With r²SCAN, we obtain for tetragonal Cu₂InGaS₄ (space group I-4) (under uniaxial strain of +0.75% in the [110] direction) a V/N of 19.9 Å³/atom.
With GGA-PBEsol, we obtain for tetragonal NaLiAl₂Te₄ (space group I-4) a calculated lowest direct band-gap energy E_dir of 2.383 eV.